N(Si)2 dangling-bond defect near the interfaces of Si3N4 with the polar faces of Al0.25Ga0.75N, 5.2 Å into the amorphous Si3N4 from interface 1, the metal face, (0001), of Al0.25Ga0.75N against Si3N4, total charge 0, reaction: N• + H2 → N-H + H by HSE06 (remark: one path at one site in one model; not checked against measurements) => energy barrier from the initial state to the transition state 0.67 eV, ETS − EFS 0.84 eV, reaction energy ΔEr (EFS − EIS) -0.17 eV
a C dangling bond (backed by three C, a C on a Si site of the top layer) near the interface of SiO2 on the polar faces of 4H-SiC (model 4), 0.9 Å into the 4H-SiC from interface 1, the Si face, (0001), of 4H-SiC against SiO2, total charge -1, reaction: C-H + H in a bond of the channel → bare C + H2 by HISS (remark: one path at one site in one model; the bonds that change differ from those named; the same calculation in HSE06 missed its lab check) => energy barrier from the initial state to the transition state 1.97 eV, ETS − EFS 0.47 eV, reaction energy ΔEr (EFS − EIS) 1.51 eV
As dangling-bond centre with one As, one Ga and one In neighbour near the interface of Al2O3 and As-terminated In0.5Ga0.5As(001), 1.4 Å into the In0.5Ga0.5As from interface 2, the lower As-terminated (001) face of In0.5Ga0.5As against Al2O3, total charge 0, reaction: As-H → bare As + H on a nearby anion by r2SCAN (remark: one path at one site in one model; not checked against measurements) => energy barrier from the initial state to the transition state 0.63 eV, ETS − EFS 0.10 eV, reaction energy ΔEr (EFS − EIS) 0.53 eV
vacant O site near the boundary between non-crystalline HfO2 and non-crystalline InGaZnO4, 2.0 Å into the amorphous InGaZnO4 from interface 2, total charge +2, reaction: H in the O vacancy + H on a nearby anion → the vacancy + H2 by r2SCAN (remark: one path at one site in one model; an end point may not be fully relaxed; a higher saddle may be missing; the path dips below its start; not checked against measurements) => energy barrier from the initial state to the transition state 1.36 eV
a Ge dangling bond (backed by two Ge and one O) near the interface of GeO2 on Ge(001), 0.9 Å into the Ge from interface 1, total charge 0, reaction: Ge-H → bare Ge + H on a nearby anion by RPBE (remark: one path at one site in one model; not checked against measurements) => energy barrier from the initial state to the transition state 0.64 eV, ETS − EFS 0.09 eV, reaction energy ΔEr (EFS − EIS) 0.55 eV
vacant O site near the boundary between non-crystalline SiO2 and non-crystalline InGaZnO4, 5.9 Å into the amorphous SiO2 from interface 2, total charge +1, reaction: Si-H-Si → Si-Si + H on a nearby anion by HISS (remark: one path at one site in one model; not checked against measurements) => energy barrier from the initial state to the transition state 2.45 eV, ETS − EFS 2.04 eV, reaction energy ΔEr (EFS − EIS) 0.41 eV
Ga3≡N• dangling bond near the Si3N4/polar GaN interfaces, 0.9 Å into the GaN from interface 2, the N face, (000-1), of GaN against Si3N4, total charge 0, reaction: N• + H2 → N-H + H by RPBE (remark: one path at one site in one model; the released atom ends up bonded, not free; an end point may not be fully relaxed; not checked against measurements) => energy barrier from the initial state to the transition state 0.24 eV, ETS − EFS 0.88 eV, reaction energy ΔEr (EFS − EIS) -0.64 eV
near-interface Ga dangling bond backed by three N, SiO2 on the polar faces of GaN, 0.7 Å into the GaN from interface 1, the Ga face, (0001), of GaN against SiO2, total charge 0, reaction: Ga• + H2 → Ga-H + H by r2SCAN+rVV10 (remark: one path at one site in one model; the released atom ends up bonded, not free; not checked against measurements) => energy barrier from the initial state to the transition state 0.82 eV, ETS − EFS 0.21 eV, reaction energy ΔEr (EFS − EIS) 0.61 eV
threefold-coordinated Si with two O and one Si neighbours and an unpaired dangling bond, near the SiO2/Si(110) interface, 1.4 Å into the amorphous SiO2 from interface 1, total charge 0, reaction: Si-H → bare Si + H in a nearby bond by HISS (remark: one path at one site in one model; the bonds that change differ from those named; a lower spin state wasn't relaxed; the same calculation in HSE06 missed its lab check) => energy barrier from the initial state to the transition state 3.46 eV, ETS − EFS 0.83 eV
Si dangling-bond defect of the Si_2O≡Si type near the interface of HfSiO4 on Si(001), 0.7 Å into the Si from interface 1, the upper (001) face of Si against HfSiO4, total charge 0, reaction: Si• + H2 → Si-H + H by RPBE (remark: one path at one site in one model; the released atom ends up bonded, not free; the same calculation in HSE06 missed its lab check) => energy barrier from the initial state to the transition state 0.53 eV
SiO2 on Si0.75Ge0.25(001) strained to Si, Si dangling bond (backed by two Si and one Ge, a model of the Pb1 centre) near the interface, 1.0 Å into the Si0.75Ge0.25 from interface 1, total charge 0, reaction: Si-H → bare Si + H in a nearby bond by HSE06 (remark: one path at one site in one model; this method missed its lab check) => energy barrier from the initial state to the transition state 2.67 eV, ETS − EFS 0.63 eV, reaction energy ΔEr (EFS − EIS) 2.04 eV
O vacancy near the interface of amorphous Al2O3 on bixbyite In2O3(001), 2.5 Å into the bixbyite In2O3 from interface 2, total charge 0, reaction: the O vacancy + H2 → 2 H on its cations by HSE06 (remark: one path at one site in one model; not checked against measurements) => energy barrier from the initial state to the transition state 0.34 eV, ETS − EFS 1.37 eV, reaction energy ΔEr (EFS − EIS) -1.04 eV
an O vacancy near the interface of amorphous HfO2 on amorphous InGaZn4O7, 1.0 Å into the amorphous HfO2 from interface 1, total charge 0, reaction: the O vacancy + H2 → 2 H on its cations by RPBE (remark: one path at one site in one model; not checked against measurements) => energy barrier from the initial state to the transition state 0.12 eV, ETS − EFS 1.33 eV, reaction energy ΔEr (EFS − EIS) -1.20 eV
regular In-O bonding site near the all-amorphous interface of Al2O3 on In3GaZn2O8, 1.7 Å into the amorphous In3GaZn2O8 from interface 1, total charge 0, reaction: among the atoms of In-O + HF, a step that breaks In-O, Zn-O, O-Al and O-H and forms Ga-F, In-O, In-O and O-H by HSE06 (remark: one path at one site in one model; a more direct path may be much lower; not checked against measurements) => energy barrier from the initial state to the transition state 0.70 eV, ETS − EFS 1.57 eV
O vacancy near the interface of SiO2 on relaxed Si0.25Ge0.75(001), 0.1 Å into the Si0.25Ge0.75 from interface 1, total charge 0, reaction: Si-Si + H2 → Si-H + H-Si by r2SCAN (remark: one path at one site in one model; the reactants have a lower arrangement; not checked against measurements) => energy barrier from the initial state to the transition state 1.50 eV, reaction energy ΔEr (EFS − EIS) -0.18 eV
dangling bond on a silicon atom with two nitrogen and one oxygen nearest neighbors, in the vicinity of the Si4O5N2/Si(001) interface, 1.9 Å into the amorphous Si4O5N2 from interface 1, total charge 0, reaction: Si• + H2 → Si-H + H by LC-ωPBE (remark: one path at one site in one model; not checked against measurements) => energy barrier from the initial state to the transition state 0.64 eV, ETS − EFS 0.28 eV, reaction energy ΔEr (EFS − EIS) 0.36 eV
a regular Ga-O bond near the interface of amorphous Al2O3 on amorphous InGaZnO4, 2.3 Å into the amorphous InGaZnO4 from interface 1, total charge 0, reaction: among the atoms of Ga-O + H2, a step that breaks Ga-O, In-O, In-O, In-O, Zn-O, Zn-O, Zn-O, O-Al and H-H and forms In-O, In-O, Zn-O, Zn-H, Zn-O, O-H and O-Al by HISS (remark: one path at one site in one model; a more direct path may be much lower; may include a change elsewhere in the stack; not checked against measurements) => energy barrier from the initial state to the transition state 1.04 eV, ETS − EFS 0.65 eV
missing O atom near the interface of an Al2O3 film on Si(001), 0.2 Å into the amorphous Al2O3 from interface 1, the upper (001) face of Si against Al2O3, total charge 0, reaction: among the atoms of the O vacancy + H2, a step that breaks Si-Si, Al-O, O-Al, O-Al and H-H and forms Si-H, Si-H, Si-H and Al-H by HISS (remark: one path at one site in one model; a more direct path may be much lower; not checked against measurements) => energy barrier from the initial state to the transition state 1.93 eV, ETS − EFS 1.33 eV
vacant O site near the boundary between non-crystalline HfO2 and non-crystalline InGa3Zn2O8, 0.7 Å into the amorphous InGa3Zn2O8 from interface 1, total charge +1, reaction: H in the O vacancy → the vacancy + H on a nearby anion by HSE06 (remark: one path at one site in one model; not checked against measurements) => energy barrier from the initial state to the transition state 0.85 eV, ETS − EFS 1.18 eV, reaction energy ΔEr (EFS − EIS) -0.34 eV
vacant O site near the boundary between non-crystalline Al2O3 and non-crystalline InGa3Zn2O8, 5.2 Å into the amorphous Al2O3 from interface 1, total charge +1, reaction: H in the O vacancy → the vacancy + H on a nearby anion by r2SCAN (remark: one path at one site in one model; not checked against measurements) => energy barrier from the initial state to the transition state 2.49 eV, ETS − EFS 0.05 eV, reaction energy ΔEr (EFS − EIS) 2.45 eV
an O vacancy near the interface of amorphous Hf0.5Zr0.5O2 on amorphous SiO2, 0.3 Å into the amorphous Hf0.5Zr0.5O2 from interface 1, total charge +1, reaction: H in the O vacancy → the vacancy + H on a nearby anion by HISS (remark: one path at one site in one model; an end point may not be fully relaxed; not checked against measurements) => energy barrier from the initial state to the transition state 2.32 eV
Si dangling bond (back-bonded to two Ge and one Si) near the HfO2/SiO2/Si0.75Ge0.25(001) interface with Si0.75Ge0.25 strained to Si, 0.6 Å into the Si0.75Ge0.25 from interface 4, the lower (001) face of Si0.75Ge0.25 against SiO2, total charge 0, reaction: Si• + NH3 → Si-NH2 + H by HISS (remark: one path at one site in one model; the bonds that change differ from those named; the released atom ends up bonded, not free; not checked against measurements) => energy barrier from the initial state to the transition state 1.47 eV, ETS − EFS 0.57 eV, reaction energy ΔEr (EFS − EIS) 0.90 eV
vacant O site near the boundary between non-crystalline ZrO2 and non-crystalline SiO2, 2.0 Å into the amorphous ZrO2 from interface 1, total charge +1, reaction: H in the O vacancy → the vacancy + H on a nearby anion by r2SCAN (remark: one path at one site in one model; not checked against measurements) => energy barrier from the initial state to the transition state 2.76 eV